Simulation summary

ordered SnSe₀.₂Te₀.₈ (R3̄m, no. 166) (+0.5% equibiaxial strain in (0001)) was studied in DFT-PBEsol, where its atomic volume equals 30.2 Å3/atom.
Within DFT-PBEsol, ordered Ti₀.₇₅Zr₀.₂₅Si (Pmmm, no. 47) is found to have a longest center-to-vertex distance in the Si coordination polyhedron of 2.912 Å.
Within DFT-PBE, TiVO4 (Cmmm) (-1% uniaxial strain along [010]) is found to have an atomic volume of 10.3 Å3/atom.
Ga₃Al₃P₅As (Pmm2, no. 25) was studied in PET-MAD-S 1.6 (machine-learned potential), where its formation energy equals -0.61 eV/atom.
Within PET-OMat-S (machine-learned potential), YFe₃ (R3̄m, no. 166) (+2% equibiaxial strain in (0001)) is found to have an atomic volume of 15.5 Å3/atom.
ordered CdSe₀.₅Te₀.₅ (P3m1, no. 156) (+3% biaxial strain parallel to (0001), zero out-of-plane strain) was studied in PBE0@PBE, where its calculated lowest direct band-gap energy E_dir equals 1.458 eV.
Within SevenNet-0 (machine-learned potential), O3-lithium cobalt dioxide is found to have a minimum optical phonon frequency ω_min at the Γ point (imaginary modes negative) of 187.9 1/cm.
Y₂O₃ (yttrium sesquioxide) (P6/mmm, no. 191) was studied in GW (G0W0@PBE), where its calculated Eg equals 3.46 eV. In experiments on Y2O3 (Ia-3), the band gap is 5.6 eV (approximate value).